crystal & symmetry & case & method & remark & result \\
\hline
CsAg$_2$PS$_4$ & #121 & - & r2SCAN+D3(BJ) & - & volume 23.8 Å³ per atom \\
MgHfCo$_2$ & #225 & - & PET-OMat-S (machine-learned potential) & - & energy of formation -0.23 eV per atom \\
In$_3$BiO$_7$ & #63 & - & DFT (r2SCAN) & - & calculated smallest direct gap 0.380 eV \\
Ta5Mo & Cmmm & at 8 GPa & DFT (PBEsol) & - & density of states within about 0.2 eV of the Fermi level 1.075 states/eV per atom \\
L12 Ni$_3$Sn & #221 & - & DFT (LDA) & - & mean Fermi velocity 1.448 10⁵ m/s \\
Ga$_4$AlP$_2$As$_3$ & #44 & - & AK13 & - & calculated smallest direct gap 2.064 eV \\
Pd$_3$Si$_4$ & #12 & (001) in-plane biaxial strain of +2% & DFT (PBEsol) & doubtful & energy relative to the unstrained cell 6.417 meV/atom \\
VWTi2C4 & R-3m & - & DFT (r2SCAN) & - & lattice constant a 3.027 Å; lattice constant c 29.88 Å; density 7.951 g/cm³; mean distance to the nearest neighbour 2.138 Å \\
CdInGaGeN4 & I-4 & -3% uniaxial strain along [100] & hybrid DFT (HSE06) & - & lattice constant c 9.132 Å; density 6.768 g/cm³; mean distance to the nearest neighbour 1.955 Å; shortest distance from N to its first shell of neighbours 1.859 Å; longest distance from N to its first shell of neighbours 2.242 Å; mean transverse strain 1.194 % \\
Cd$_2$TeSO$_8$ & #115 & - & hybrid DFT (HSE06) & - & calculated smallest direct gap 3.919 eV \\
Zn$_4$SeTe$_2$S & #8 & +1.6% uniaxial deformation along [001], cell otherwise fixed & GLLB-SC & - & hole mass (harmonic mean over directions) 0.303 m_e \\
NbMoW$_4$CN$_5$ & #6 & - & HSEsol & - & volume 10.0 Å³ per atom \\
Pt$_2$ZrS$_3$Te$_3$ & #156 & - & hybrid DFT (HSE06) & doubtful: it includes the strain energy of another functional's geometry & energy of formation -0.70 eV per atom \\
Al$_3$P$_2$As & #71 & - & hybrid DFT (HSE06) & - & calculated band gap 0.00 eV \\
AgIn & #221 & - & PBEsol+D3(BJ) & - & density of states within about 0.2 eV of the Fermi level 0.402 states/eV per atom; mean Fermi velocity 11.69 10⁵ m/s \\
SnV$_2$S$_5$Te & #156 & - & HSE06+D3(BJ) & - & calculated band gap 0.00 eV \\